Simulation summary

Q: What does PBEsol give for the (0001) surface of Re2Cr in P-3m1 (6.6 Å film) (remark: doubtful)?
A: The work function is 5.10 eV.

Task: estimate the PBE result for orthorhombic TiNiGe (010) in #62 (7.4 Å thick).
Answer: work function 4.12 eV

Task: estimate the PBE result for a sheet of Ta2PdS6 in C2/m (1 layer).
Answer: work function 5.45 eV

Q: What does PBEsol give for the (100) surface of CaMn2Ge2 in I4/mmm (7.9 Å film)?
A: The work function is 4.03 eV.

Task: estimate the vdW-DF-C09 result for cubic MnCo3 (111) in #221 (5.9 Å thick) (remark: doubtful).
Answer: work function 5.03 eV

Q: What does PBEsol give for corundum-type Ti2O3 (0001) (7.0 Å thick)?
A: The work function is 3.13 eV.
As measured, Ti2O3 (R-3c) has a work function of 3.9 eV (single crystal, (10-12) face, UHV cleaved).

Q: What does PBE give for trigonal ordered RuNiSi0.5Ge0.5 (11-20) in #156 (8.2 Å thick)?
A: The work function is 4.78 eV.

Task: estimate the optB88-vdW result for orthorhombic RhCo (100) in #59 (9.1 Å thick).
Answer: work function 4.51 eV